At the r²SCAN level, an In atom (bonded to 6 O; 2.97 Å from the defect) (the higher in coupling of 2 such) at interstitial H (charge -1; as a hydroxyl; nearest metals Zn at 2.4 Å, In at 2.5 Å, Zn at 2.7 Å, In at 2.8 Å and In at 3.0 Å) in amorphous indium gallium zinc oxide with an atomic ratio of In:Ga:Zn = 4:1:1 (remark: such values missed their lab check, which had only other elements; a learned potential made the glass; it may ionize in a larger cell; metals trap two of the electrons, and in HSE06 such forms are almost never as stable as charge +1) shows an indium-115 quadrupolar coupling C_Q of 189 MHz and an EFG asymmetry parameter η of 0.78.
According to LAK on r²SCAN geometries, an In atom (bonded to 5 O at 2.07 to 2.23 Å) in indium gallium oxide (amorphous, 1 In per 2 Ga) (undefected host, quenched structure no. 4) (remark: such values missed their lab check, which had only other elements; a learned potential made the glass) has an indium-115 quadrupolar coupling C_Q of -203 MHz.
According to LAK on r²SCAN geometries, an In atom (bonded to 6 O at 2.05 to 2.62 Å) in amorphous In-Ga oxide (In:Ga = 3:1) (defect-free, quenched sample 5) (remark: such values missed their lab check, which had only other elements; a learned potential made the glass; the sign means little, as η is near 1) has an indium-115 quadrupolar coupling C_Q of 282 MHz.
At the HSE06 on r²SCAN geometries level, an In atom (bonded to 6 O; 2.06 Å from the defect) at an O vacancy (charge +2; the missing O was bonded to 2 In and 2 Zn; nearest metals In at 2.1 Å, Zn at 2.2 Å, In at 2.6 Å, Zn at 2.8 Å and In at 3.4 Å) in amorphous indium gallium zinc oxide with an atomic ratio of In:Ga:Zn = 5:1:3 (remark: such values missed their lab check, which had only other elements; a learned potential made the glass) shows an indium-115 quadrupolar coupling C_Q of -85 MHz.
According to HSE06 on r²SCAN geometries, an In atom (bonded to 5 O; 3.67 Å from the defect) at an O vacancy (charge 0; the missing O was bonded to 3 In and 1 Zn; nearest metals In at 1.9 Å, Zn at 1.9 Å, In at 2.1 Å, In at 3.2 Å and Zn at 3.5 Å) in amorphous indium gallium zinc oxide with an atomic ratio of In:Ga:Zn = 3:2:1 (remark: such values missed their lab check, which had only other elements; a learned potential made the glass; it may ionize in a larger cell) has an indium-115 quadrupolar coupling C_Q of -109 MHz.
According to r²SCAN, an In atom (bonded to 6 O; 3.97 Å from the defect) at an O vacancy (charge +2; the missing O was bonded to 2 In and 2 Ga; nearest metals In at 2.1 Å, Ga at 2.2 Å, In at 2.2 Å, Ga at 2.5 Å and Ga at 3.7 Å) in amorphous In-Ga oxide (In:Ga = 2:1) (remark: such values missed their lab check, which had only other elements; a learned potential made the glass) has an indium-115 quadrupolar coupling C_Q of -153 MHz and an EFG asymmetry parameter η of 0.83.
According to LAK on r²SCAN geometries, an In atom (bonded to 6 O; 3.98 Å from the defect) at an O vacancy holding two H (charge +2; as one H on metal and a hydroxyl; the missing O was bonded to 2 In and 1 Ga; nearest metals Ga at 1.7 Å, In at 2.3 Å, In at 2.9 Å, In at 3.3 Å and Zn at 3.4 Å) in amorphous In-Ga-Zn oxide (In:Ga:Zn = 3:1:1) (remark: such values missed their lab check, which had only other elements; a learned potential made the glass; includes a lasting rearrangement of the glass) has an indium-115 quadrupolar coupling C_Q of 175 MHz.
At the LAK on r²SCAN geometries level, an In atom (with a share of the trapped electrons; neighbours O at 2.06, 2.16, 2.18 and 2.43 Å; nearest metal In at 2.85 Å; 2.09 Å from the defect) at an O vacancy holding one H (charge -1; as H on metal; the missing O was bonded to 3 In and 1 Zn; nearest metals In at 2.1 Å, In at 2.1 Å, Zn at 2.2 Å, In at 2.6 Å and Zn at 3.7 Å) in amorphous indium gallium zinc oxide with an atomic ratio of In:Ga:Zn = 10:1:1 (remark: such values missed their lab check, which had only other elements; a learned potential made the glass; it may ionize in a larger cell; metals trap two of the electrons, and in HSE06 such forms are almost never as stable as charge +1) shows an indium-115 quadrupolar coupling C_Q of -230 MHz and an EFG asymmetry parameter η of 0.54.